We ran r²SCAN+rVV10 on the reaction O-H* + HfCp(NMe2)3 → O-Hf(C5H5)(NMe2)2* + HNMe2 (HfCp(NMe2)3 = (cyclopentadienyl)tris(dimethylamido)hafnium) on amorphous HfO2 with 6.7 OH/nm² (1.19 nm² cell) (remark: one patch of a glass that a learned potential made) and found that its H–N separation at the saddle point for the bond that forms is 1.45 Å, its Hf–O separation at the saddle point for the bond that forms is 2.11 Å, its dTS(O–H) of the bond cleaved in the reaction is 1.12 Å, its dTS(Hf–N) of the bond cleaved in the reaction is 2.19 Å, its lower bound on the saddle-point imaginary frequency is 219 cm-1 and its zero-point energy correction to the transition-state energy relative to the separated reactants is 0.09 eV.